DFT-HSE06 run on NaAgAl2O4 (sodium silver aluminum oxide) [No. 7] finished: computed minimum direct energy gap = 3.81 eV
DFT-r2SCAN run on IrPt3Si2 (iridium platinum silicide) [No. 122], (114) face finished: surface energy σ = 2.18 J/m^2
a learned potential (on structures that it relaxed and DFT didn't) run on Na2MoO4 [Fd-3m], ion: H, by: interstitial, directions: 3 finished: 3D migration barrier of interstitial H (machine-learning potential) = 0.19 eV
DFT (LDA) run on La2Pt5B2 (lanthanum platinum boride) [No. 123] finished: formation energy = -0.72 eV atom⁻¹
DFT-r2SCAN run on Mn-Cr-Al compound Mn2CrAl [No. 225] finished: mass per unit volume = 5.42 g/cm^3, energy above the lowest-energy combination of other phases = -2 meV/atom, cohesive energy of the solid = 3.56 eV atom⁻¹, electronic DOS g(EF) = 0.70 per eV per atom
DFT-r2SCAN run on HfTa3N6 [P21/m], (30-1) surface finished: surface energy σ = 1.09 J/m^2
DFT-r2SCAN run on ZnZrO3 (zinc zirconium oxide) [No. 148] finished: bulk elastic modulus = 169 GPa
DFT-r2SCAN run on K2NbF7 (potassium niobium fluoride) [No. 14] finished: mass per unit volume = 3.25 g/cm^3, energy above the lowest-energy combination of other phases = -32 meV/atom, cohesive energy of the solid = 4.81 eV atom⁻¹; vs measured: density = 3.21 g/cm³ (monoclinic)